DFT results

atomic H adsorbed on Ru(0001), with a quarter layer of O in hcp hollows (2×2), coverage 0.99 per nm²
functional: rev-vdW-DF2
shortest bond from adsorbate H to surface Ru: 1.88 Å

atomic H adsorbed on Ru/Si-terminated CsCl-type RuSi(110) precovered with 1.2 dmbd per nm², 1.7 nm² cell, dmbd: 2,3-dimethylbutadiene
functional: rev-vdW-DF2
shortest bond from adsorbate H to surface Ru: 1.65 Å